{"compound": "AlInSc2N4", "space_group": "P2/m", "system": "(001) biaxial strain, ε∥ = -1.5%, ε⊥ = 0", "method": "LDA", "mean distance to the nearest neighbour [Å]": 2.139, "shortest distance from Al to its first shell of neighbours [Å]": 2.091, "longest distance from Al to its first shell of neighbours [Å]": 2.132}
{"compound": "vanadium(IV) oxide(R)", "system": "(110) biaxial strain, ε∥ = +2.4%, ε⊥ = 0", "method": "PBEsol", "mean distance to the nearest neighbour [Å]": 1.929, "shortest distance from O to its first shell of neighbours [Å]": 1.920, "longest distance from O to its first shell of neighbours [Å]": 1.985}
{"compound": "TiZrCa2O6", "space_group": "Pmm2", "system": "lattice fixed to that of Pb2ZrTiO6", "method": "PBEsol", "mean distance to the nearest neighbour [Å]": 2.013, "mean distance from the Ca site to its 8 nearest neighbours [Å]": 2.651}
{"compound": "Hf2CaBaO6", "space_group": "P4/mmm", "method": "PBEsol", "remark": "doubtful", "mean distance to the nearest neighbour [Å]": 2.209, "lattice constant c [Å]": 8.213, "mean distance from the Hf site to its 6 nearest neighbours [Å]": 2.054}
{"compound": "Co2Pt2GeSi3", "space_group": "Pm", "system": "(001) biaxial strain, ε∥ = +2.4%, ε⊥ = 0", "method": "PBEsol", "mean distance to the nearest neighbour [Å]": 2.377, "shortest distance from Co to its first shell of neighbours [Å]": 2.351, "longest distance from Co to its first shell of neighbours [Å]": 2.982}
{"compound": "CuO", "system": "sheet", "method": "PBE", "mean distance to the nearest neighbour [Å]": 1.951, "height between the outermost atoms [Å]": 0.511, "lattice constant a [Å]": 3.868, "mean distance from the Cu site to its 4 nearest neighbours [Å]": 1.951}
{"compound": "SnSi5C6", "space_group": "Cm", "system": "(001) biaxial strain, ε∥ = -3%, ε⊥ = 0", "method": "PBE", "mean distance to the nearest neighbour [Å]": 1.871, "shortest distance from C to its first shell of neighbours [Å]": 1.829, "longest distance from C to its first shell of neighbours [Å]": 2.105}
{"compound": "VSSe", "system": "2D sheet, biaxially strained in plane by +1%", "method": "PBE", "mean distance to the nearest neighbour [Å]": 2.424, "height between the outermost atoms [Å]": 3.077, "shortest distance from V to its first shell of neighbours [Å]": 2.375, "longest distance from V to its first shell of neighbours [Å]": 2.522}
{"compound": "WTaS4", "space_group": "P-6m2", "system": "lattice fixed to that of TaWSe4", "method": "rev-vdW-DF2", "mean distance to the nearest neighbour [Å]": 2.481, "mean distance from the S site to its 3 nearest neighbours [Å]": 2.481}
{"compound": "SnSi3O8", "space_group": "P2/m", "system": "(001) biaxial strain, ε∥ = +1.6%, ε⊥ = 0", "method": "PBEsol", "mean distance to the nearest neighbour [Å]": 1.829, "shortest distance from Si to its first shell of neighbours [Å]": 1.804, "longest distance from Si to its first shell of neighbours [Å]": 1.855}
{"compound": "TaNbS8", "space_group": "P422", "system": "+3.6% shear strain between [100] and [001]", "method": "r2SCAN", "mean distance to the nearest neighbour [Å]": 2.241, "shortest distance from Nb to its first shell of neighbours [Å]": 2.545, "longest distance from Nb to its first shell of neighbours [Å]": 2.594}
{"compound": "Pt6CoMn", "space_group": "P4/mmm", "system": "[001]–[100] shear strain: +4.5%", "method": "PBEsol", "mean distance to the nearest neighbour [Å]": 2.658, "shortest distance from Pt to its first shell of neighbours [Å]": 2.651, "longest distance from Pt to its first shell of neighbours [Å]": 2.810}